First-principles data

- monoclinic hafnium(IV) oxide, Zr-for-Hf substitution neighboring a Ta-for-Hf substitution, charge -1, spin 1, about C1 symmetry, nucleus: Ta with 7 O at 2.10 to 2.26 Å, part of the defect and with the most spin: HSE06 (remark: transition-metal guests' couplings missed their lab check; the orbital term is left out, and may be large; the isotropic part lacks core polarization; in a test radical the isotropic part was over 25% off the all-electron value) axial component b of the ¹⁸¹Ta hyperfine tensor (A∥ = A_iso + 2b) -19.2 MHz
- monoclinic zirconium(IV) oxide, Ta-for-Zr substitution neighboring a Sr-for-Zr substitution, charge -2, spin 1/2, about C1 symmetry, nucleus: Ta with 7 O at 1.95 to 2.27 Å, part of the defect and with the most spin: r2SCAN on HSE06 geometries (remark: transition-metal guests' couplings missed their lab check; the orbital term is left out, and may be large; the isotropic part lacks core polarization; in a test radical the isotropic part was over 25% off the all-electron value) axial component b of the ¹⁸¹Ta hyperfine tensor (A∥ = A_iso + 2b) -52.4 MHz
- GaN (gallium mononitride), Ta-for-Ga substitution, charge +1, spin 1/2, about Cs symmetry, nucleus: Ta with 4 N at 1.98 to 2.05 Å, part of the defect and with the most spin: HSE06 (remark: transition-metal guests' couplings missed their lab check; the orbital term is left out, and may be large; the isotropic part lacks core polarization; in a test radical the isotropic part was over 25% off the all-electron value) axial component b of the ¹⁸¹Ta hyperfine tensor (A∥ = A_iso + 2b) 58.6 MHz
- ordered Hf₀.₅Zr₀.₅O₂ in Pc, Ta-for-Hf substitution neighboring a F-for-O substitution, polar orthorhombic phase, Hf and Zr in alternate (001) planes, charge -1, spin 1/2, on the O site with 2 Hf and 2 Zr at a mean 2.19 Å, about C1 symmetry, nucleus: Ta with 6 O at 1.99 to 2.42 Å and 1 Zr at 2.91 Å, part of the defect and with the most spin: r2SCAN on HSE06 geometries (remark: transition-metal guests' couplings missed their lab check; this charge is never the stable one; the orbital term is left out, and may be large; the isotropic part lacks core polarization; in a test radical the isotropic part was over 25% off the all-electron value) axial component b of the ¹⁸¹Ta hyperfine tensor (A∥ = A_iso + 2b) 36.1 MHz